Formula; Space group; System; Functional; Remark; Result
Ca2Ni4AlSi3; #21; Si-site Ge (GeSi) (4-fold site), 1 in 9; r2SCAN; -; "unit cell dimension a 5.591 Å; unit-cell parameter b 5.616 Å; c lattice constant 9.775 Å; average nearest-neighbor distance at the 4-coordinate dopant site 2.448 Å; per-atom volume change ΔV/V0 0.598 %"
Nb2Co2GaBi; #122; neutral vacancy on the Co sublattice (VCo), 24-atom cell, from the pure elements; GAM; doubtful: it includes the strain energy of another functional's geometry; formation enthalpy 1.94 eV
chalcopyrite CuInS2; I-42d; Mo substituting for Cu, 25% Mo; r2SCAN; -; computed energy gap between occupied and unoccupied states 0.000 eV
Co5GaBC; #44; -; HSE06; doubtful: it relaxed to a cell whose proportions differ from the given one's by over 8%; ΔEf 0.00 eV per atom
CuPdCo8Ni; #8; -; PBEsol; -; V/N 10.9 Å3/atom
BaGaAl (1 0 0); #129; 4.4 Å film; SCAN+rVV10; -; ionisation energy 2.81 eV
HfCo8; #139; Co-site Ni (NiCo) (next to 10 Co and 2 Hf), 1 in 24; r2SCAN; -; substitution energy E_sub -0.05 eV
Nb5GaSn2; C2/c; (010) surface, 10.6 Å film; r2SCAN; -; workfunction 4.31 eV
VPt3 (0001); #194; 6.7 Å film; r2SCAN; -; computed band-gap energy 0.00 eV
YCoSn (1 0 0); #62; 14.4 Å film; r2SCAN; -; "average nearest-neighbour interatomic distance 2.618 Å; slab thickness between the outermost nuclei 14.23 Å; closest atom–atom distance 2.473 Å"
Zr3Nb5C4N4; #1; neutral vacancy on the N sublattice (VN) (site 1 of 4), 32-atom cell, from the pure elements; HSE06; doubtful: it includes the strain energy of another functional's geometry; formation enthalpy 2.46 eV
Sr2ZnIn2; C2/m; neutral Zn vacancy, 30-atom cell; HSE06; -; density of states within about 0.4 eV of the Fermi energy 0.571 states/eV per atom
ScGe3; #63; neutral vacancy on the Ge sublattice (VGe) (site 2 of 3), 32-atom cell; HISS; -; density of states within about 0.4 eV of the Fermi energy 0.301 states/eV per atom
NiAuSn4; P4/mmm; (101) surface, 3.7 Å film; HSE06; -; computed band-gap energy 0.00 eV
RuP3; #2; P-site Te (TeP) (site 4 of 6), 1 in 36; r²SCAN+D3(BJ)-ATM; -; "computed largest eigenvalue gap in the neighborhood of the Fermi level 1.088 eV; computed energy gap between occupied and unoccupied states 0.000 eV"
ScTiNi (0 0 1); #62; 7.3 Å film; HISS; doubtful: it includes the strain energy of another functional's geometry; surface energy 2.03 J/m²
Rb2PdO2; #36; -; HSE06; -; computed band-gap energy 3.07 eV
CaScAu4; #123; Au-site Pt (PtAu) (next to 5 Au, 4 Ca and 1 Sc), 1 in 16; r2SCAN; -; "unit cell dimension a 3.620 Å; c lattice constant 8.968 Å; average nearest-neighbor distance at the 10-coordinate dopant site 2.985 Å; per-atom volume change ΔV/V0 -0.463 %"
MgMnIn4S8; #160; S-site Sb (SbS) (next to 3 In and 1 Mg), 1 in 16; SCAN+rVV10; "not the ground state; doubtful: it includes the strain energy of another functional's geometry"; substitution energy E_sub 3.21 eV
RbCdGeAs2; P-1; -; PET-MAD-S 1.6 (machine-learned potential); -; ΔEf -0.41 eV per atom
Mn2Ge; #189; -; r2SCAN; -; bulk elastic modulus 121 GPa
Ga3Al2Sb5 (1 0 0); #5; 14.5 Å film; PBEsol; -; "average nearest-neighbour interatomic distance 2.668 Å; slab thickness between the outermost nuclei 13.37 Å; closest atom–atom distance 2.618 Å"
Zr5Rh4Cu (1 1 0); #123; 9.3 Å film; PBEsol; -; density of states within about 0.2 eV of the Fermi energy 0.836 states/eV per atom
Ta3TiC4 (11-20); #166; 7.8 Å film; HSE06; -; computed band-gap energy 0.00 eV